Relaxed structures from a DFT study of Zn on Hf's site in HfSiO4 (I41/amd)

They can include metastable forms and reference structures, such as a clean host or a free molecule. Learned potentials proposed many of the starting structures, and made any amorphous part.

A periodic cell (Hf29O120Si30Zn, net moment 2 μB), relaxed in HSE06:
180
Lattice="9.8718 3.2906 8.9562 3.2906 -9.8718 -8.9562 -3.2906 9.8718 -8.9562" pbc="T T T"
O 0.008 0.374 -16.608
Si -0.002 1.646 -15.639
O 1.22 -1.667 -15.246
O 1.214 1.65 -14.559
Hf 3.289 1.648 -14.175
O 3.293 -0.434 -13.763
O 0 3.726 -13.104
Si 3.29 -1.646 -12.686
Hf -0.001 1.646 -12.671
O 2.078 -4.952 -12.273
O 2.083 1.644 -12.261
O 4.507 1.646 -12.27
O 2.078 -1.643 -11.611
O 4.503 -1.643 -11.611
Si 3.287 -4.968 -11.185
Si 3.297 1.643 -11.19
Hf 0.004 4.939 -11.197
O -0.003 0.434 -10.777
O 6.583 0.437 -10.782
O 0.001 2.859 -10.778
O 6.583 2.859 -10.779
O 3.269 -6.16 -10.092
O 3.292 -3.728 -10.134
O 3.298 0.43 -10.114
O 3.297 2.854 -10.113
Zn 3.297 -8.228 -9.726
Hf 3.289 -1.654 -9.703
Si -0.001 1.647 -9.702
Si 6.583 1.647 -9.703
Hf 3.3 4.935 -9.704
O 1.207 -1.651 -9.292
O 5.37 -1.646 -9.289
O -1.209 4.943 -9.293
O 1.216 4.944 -9.293
O 5.374 4.933 -9.273
O 5.366 -4.931 -8.627
O 1.213 1.645 -8.628
O 5.372 1.647 -8.626
O 7.793 1.639 -8.625
O -1.205 8.217 -8.623
Hf 3.285 -4.958 -8.223
Si 6.58 -1.644 -8.211
Hf 3.294 1.641 -8.209
Si 0.004 4.942 -8.217
Si 6.614 4.938 -8.221
O 3.288 -2.863 -7.804
O 3.289 -0.44 -7.795
O 3.287 3.724 -7.795
O 3.291 6.149 -7.795
O 3.282 -6.954 -7.652
O 6.582 -2.857 -7.134
O 6.578 -0.433 -7.133
O 0.002 3.729 -7.146
O 6.603 3.728 -7.134
O 6.596 6.148 -7.134
O 0.004 6.151 -7.135
Hf 6.577 -4.935 -6.717
Si 3.29 -1.656 -6.722
Hf -0.001 1.647 -6.733
Hf 6.584 1.646 -6.716
Si 3.291 4.936 -6.721
Hf -0.001 8.228 -6.717
O 2.069 -4.911 -6.29
O 4.506 -4.917 -6.293
O 2.081 1.639 -6.302
O 4.503 1.649 -6.31
O 8.654 1.626 -6.292
O 2.078 8.229 -6.302
O 4.501 8.226 -6.302
O 2.078 -1.652 -5.644
O 4.502 -1.656 -5.644
O 8.659 -1.632 -5.645
O 2.079 4.94 -5.642
O 4.505 4.939 -5.646
O 8.656 4.935 -5.601
Si 3.289 -4.931 -5.224
Hf 6.58 -1.644 -5.225
Si 3.295 1.642 -5.227
Si 9.871 1.643 -5.224
Hf -0.003 4.935 -5.231
Hf 6.583 4.935 -5.218
Si 3.29 8.227 -5.225
O 6.588 -6.147 -4.807
O 6.591 -3.724 -4.807
O -0.004 0.432 -4.847
O 6.569 0.435 -4.807
O 0.002 2.861 -4.848
O 6.572 2.859 -4.807
O 0.003 7.012 -4.804
O 6.577 7.017 -4.808
O 9.84 -3.714 -4.159
O 3.319 0.426 -4.159
O 3.308 2.864 -4.161
O 3.291 -3.724 -4.142
O 9.871 0.435 -4.142
O 9.871 2.858 -4.148
O 3.288 7.015 -4.148
O 3.292 9.44 -4.148
Si 0 1.647 -3.767
Si 6.591 -4.935 -3.729
Hf 3.292 -1.642 -3.735
Hf 9.869 -1.645 -3.736
Si 6.569 1.647 -3.728
Hf 3.286 4.935 -3.732
Si 6.58 8.229 -3.729
O 5.37 -1.651 -3.317
O 1.211 -1.626 -3.317
O 7.791 -1.638 -3.317
O 1.207 4.917 -3.316
O 5.364 4.939 -3.314
O 7.787 4.939 -3.304
O 1.27 1.647 -2.795
O 5.375 -4.938 -2.656
O 7.786 1.649 -2.657
O 5.367 8.227 -2.655
O 7.793 8.226 -2.655
O 7.799 -4.938 -2.647
O 5.362 1.65 -2.646
Hf 9.895 -4.93 -2.228
Si 6.58 -1.644 -2.239
Hf 3.266 1.642 -2.227
Hf 9.866 1.645 -2.241
Si 6.573 4.941 -2.233
Hf 3.29 8.228 -2.238
O 3.292 -2.856 -1.825
O 9.859 -2.851 -1.825
O 3.303 -0.438 -1.826
O 9.869 -0.432 -1.825
O 3.29 3.726 -1.825
O 3.287 6.148 -1.825
O 6.584 -2.856 -1.162
O 6.577 -0.433 -1.162
O 6.573 3.729 -1.157
O 6.573 6.154 -1.158
O 6.579 10.31 -1.178
Si 3.293 -1.646 -0.747
Si 9.867 -1.641 -0.747
Hf 6.571 1.649 -0.748
Si 3.287 4.937 -0.747
Hf 6.582 8.237 -0.747
O 11.098 -4.913 -0.357
O 2.068 1.63 -0.36
O 4.499 1.65 -0.316
O 8.655 1.64 -0.337
O 4.501 8.23 -0.332
O 4.504 -1.644 0.331
O 8.656 -1.644 0.331
O 11.075 -1.632 0.334
O 4.497 4.937 0.331
O 8.658 4.939 0.328
Hf 6.58 -1.644 0.746
Si 3.257 1.646 0.734
Si 9.867 1.641 0.739
Hf 6.577 4.942 0.747
Hf 6.584 11.542 0.733
O 6.58 0.434 1.162
O 6.585 2.86 1.162
O 6.58 7.023 1.162
O 6.583 9.446 1.152
O 3.275 0.436 1.823
O 9.866 0.433 1.822
O 3.269 2.855 1.822
O 9.869 2.855 1.81
Hf 9.871 -1.644 2.24
Si 6.58 1.648 2.236
Si 6.58 8.239 2.234
O 5.367 4.934 2.647
O 7.79 4.944 2.654
O 5.366 1.645 3.311
O 7.791 1.644 3.315
O 7.792 8.234 3.313
Hf 9.874 1.648 3.726
Si 6.575 4.942 3.729
O 9.866 -0.429 4.152
O 6.564 3.719 4.796
Hf 6.585 1.648 5.224
O 8.664 1.666 5.64
O 8.599 4.935 6.16
Si 9.875 1.68 6.728
O 9.884 2.869 7.822

A periodic cell (Hf29O120Si30Zn, charge -2), relaxed in HSE06:
180
Lattice="9.8718 3.2906 8.9562 3.2906 -9.8718 -8.9562 -3.2906 9.8718 -8.9562" pbc="T T T"
O -0.001 0.366 -16.603
Si -0.001 1.646 -15.658
O 1.223 -1.682 -15.234
O 1.21 1.646 -14.552
Hf 3.278 1.645 -14.183
O 3.291 -0.436 -13.762
O 0.003 3.735 -13.099
Si 3.29 -1.649 -12.686
Hf -0.001 1.646 -12.692
O 2.082 -4.954 -12.279
O 2.079 1.642 -12.257
O 4.502 1.632 -12.272
O 2.075 -1.642 -11.613
O 4.503 -1.639 -11.612
Si 3.291 -4.974 -11.182
Si 3.296 1.636 -11.19
Hf 0.009 4.94 -11.2
O -0.004 0.433 -10.777
O 6.585 0.429 -10.779
O 6.569 2.845 -10.791
O 0.003 2.86 -10.777
O 3.29 -3.715 -10.151
O 3.29 -6.141 -10.082
O 3.293 0.425 -10.113
O 3.295 2.85 -10.115
Zn 3.29 -8.225 -9.703
Hf 3.286 -1.671 -9.7
Si -0.001 1.646 -9.703
Si 6.582 1.645 -9.705
Hf 3.317 4.933 -9.707
O 1.203 -1.649 -9.292
O 5.37 -1.646 -9.287
O -1.204 4.942 -9.292
O 1.221 4.941 -9.294
O 5.361 4.937 -9.256
O 5.381 -4.922 -8.617
O 1.213 1.643 -8.629
O 5.366 1.646 -8.632
O 7.78 1.634 -8.617
O -1.199 8.216 -8.616
Hf 3.29 -5.005 -8.231
Si 6.581 -1.644 -8.209
Hf 3.293 1.637 -8.207
Si 0.01 4.943 -8.217
Si 6.619 4.938 -8.224
O 3.287 -2.87 -7.811
O 3.289 -0.445 -7.791
O 3.288 3.722 -7.793
O 3.285 6.151 -7.795
O 3.29 -6.945 -7.647
O 6.591 -2.855 -7.132
O 6.57 -0.434 -7.132
O 0.004 3.727 -7.149
O 6.6 3.729 -7.127
O 0.013 6.149 -7.135
O 6.601 6.147 -7.128
Hf 6.573 -4.941 -6.718
Si 3.29 -1.669 -6.726
Hf -0.001 1.646 -6.715
Hf 6.588 1.652 -6.718
Si 3.295 4.937 -6.72
Hf -0.012 8.23 -6.716
O 2.067 -4.898 -6.278
O 4.518 -4.897 -6.278
O 2.088 1.642 -6.307
O 4.505 1.645 -6.317
O 8.644 1.609 -6.278
O 2.078 8.231 -6.302
O 4.502 8.224 -6.302
O 2.078 -1.659 -5.647
O 4.503 -1.668 -5.648
O 8.658 -1.62 -5.648
O 2.082 4.938 -5.644
O 4.507 4.947 -5.647
O 8.661 4.937 -5.596
Si 3.292 -4.924 -5.224
Hf 6.581 -1.644 -5.225
Si 3.301 1.644 -5.226
Si 9.869 1.636 -5.224
Hf 0.001 4.925 -5.223
Hf 6.592 4.939 -5.227
Si 3.29 8.228 -5.225
O -0.001 0.436 -4.854
O 0 2.857 -4.854
O 6.595 -6.147 -4.803
O 6.604 -3.722 -4.803
O 6.557 0.433 -4.803
O 6.566 2.859 -4.803
O 0.01 7.01 -4.803
O 6.58 7.02 -4.806
O 9.834 -3.707 -4.173
O 3.327 0.419 -4.173
O 3.327 2.87 -4.172
O 3.291 -3.719 -4.134
O 9.87 0.431 -4.134
O 9.867 2.849 -4.143
O 3.287 7.016 -4.149
O 3.293 9.439 -4.149
Si 6.605 -4.935 -3.725
Hf 9.877 -1.652 -3.733
Hf 3.284 -1.636 -3.733
Si -0.001 1.646 -3.749
Si 6.556 1.646 -3.725
Hf 3.287 4.926 -3.735
Si 6.581 8.232 -3.73
O 5.37 -1.655 -3.319
O 1.207 -1.625 -3.323
O 7.791 -1.633 -3.319
O 1.209 4.916 -3.323
O 7.791 4.941 -3.301
O 5.369 4.951 -3.316
O 1.28 1.646 -2.803
O 5.381 -4.935 -2.659
O 7.78 1.647 -2.659
O 5.367 8.223 -2.656
O 7.795 8.225 -2.657
O 7.807 -4.937 -2.639
O 5.355 1.649 -2.639
Hf 9.941 -4.935 -2.219
Si 6.581 -1.644 -2.241
Hf 3.22 1.646 -2.219
Hf 9.862 1.643 -2.244
Si 6.575 4.948 -2.234
Hf 3.29 8.228 -2.24
O 3.29 -2.859 -1.819
O 9.859 -2.844 -1.833
O 3.303 -0.444 -1.833
O 9.871 -0.43 -1.819
O 3.302 3.738 -1.835
O 3.286 6.155 -1.823
O 6.583 -2.855 -1.163
O 6.578 -0.434 -1.163
O 6.575 3.734 -1.159
O 6.577 6.159 -1.156
O 6.58 10.298 -1.195
Hf 6.554 1.65 -0.751
Si 3.292 -1.643 -0.746
Si 9.869 -1.645 -0.746
Si 3.289 4.939 -0.749
Hf 6.585 8.254 -0.744
O 11.077 -4.935 -0.368
O 2.084 1.647 -0.368
O 4.51 1.646 -0.299
O 8.649 1.643 -0.338
O 4.5 8.23 -0.331
O 4.508 -1.64 0.328
O 8.654 -1.649 0.328
O 11.07 -1.633 0.341
O 4.505 4.937 0.325
O 8.657 4.941 0.327
Hf 6.581 -1.644 0.746
Si 3.251 1.645 0.732
Si 9.86 1.641 0.739
Hf 6.577 4.946 0.749
Hf 6.581 11.588 0.725
O 6.583 9.454 1.145
O 6.586 0.433 1.162
O 6.583 2.861 1.163
O 6.581 7.028 1.165
O 3.269 0.437 1.829
O 9.857 0.435 1.822
O 3.271 2.854 1.829
O 9.867 2.857 1.807
Hf 9.882 -1.647 2.241
Si 6.576 1.647 2.236
Si 6.581 8.252 2.23
O 5.365 4.938 2.639
O 7.783 4.941 2.649
O 5.363 1.636 3.309
O 7.788 1.646 3.312
O 7.793 8.242 3.309
Hf 9.869 1.658 3.733
Si 6.57 4.939 3.73
O 9.861 -0.427 4.153
O 6.543 3.714 4.784
Hf 6.583 1.657 5.221
O 8.662 1.667 5.633
O 8.59 4.937 6.153
Si 9.87 1.685 6.73
O 9.871 2.852 7.83
